DFT results

Calculations on a (111) slab of Ca6Mg2N in Fm-3m, no. 225 (17.7 Å thick) with WC yield a vacuum work function of 3.29 eV.
Calculations on a (001) slab of Fe2Co3Ni4 in C2/m, no. 12 (10.5 Å thick) with HISS (remark: doubtful: the run may have ended in a false, metastable or unconverged electronic or spin state) yield a vacuum work function of 4.46 eV.
With DFT-HSE06, we obtain for a (100) slab of Ag8Ge in I4/mmm, no. 139 (4.3 Å thick) a vacuum work function of 3.97 eV.
With DFT-HSE06, we obtain for the (010) surface of Ba3Ag4Sn2 in C2/m (7.2 Å film) a vacuum work function of 3.16 eV.
Calculations on a (110) film of BaSr2Zn (about 8 Å thick (on the ordered crystal's own axes), with Ca for the outermost Ba) with HSE12s+SOC yield a vacuum work function of 2.64 eV.
Calculations on a (100) slab of Y2RhSn in P2_1/m, no. 11 (11.6 Å thick) with r2SCAN+D3(BJ) yield a vacuum work function of 3.85 eV.
With DFT-PBEsol, we obtain for a (100) slab of Cr3Rh7 in C2/m, no. 12 (13.2 Å thick) (remark: not the ground state) a vacuum work function of 4.46 eV.
With DFT-HSE06, we obtain for a (11-20) slab of FeCo3Ni2 in P3m1, no. 156 (6.1 Å thick) a vacuum work function of 4.23 eV.
With DFT-HSE06, we obtain for a (110) slab of TiNb2Mo3 in P4/mmm, no. 123 (9.0 Å thick) a vacuum work function of 4.58 eV.
With TASK, we obtain for a (101) slab of Ti3FeIr2 in P4/mmm, no. 123 (11.2 Å thick) a vacuum work function of 2.98 eV.
With r2SCAN+SOC, we obtain for a (11-20) slab of Pt2Te in P6_3/mmc, no. 194 (7.8 Å thick) a vacuum work function of 4.98 eV.
Calculations on a (11-20) slab of YPtP in P-6m2, no. 187 (12.2 Å thick) with v2-sregTM yield a vacuum work function of 4.09 eV.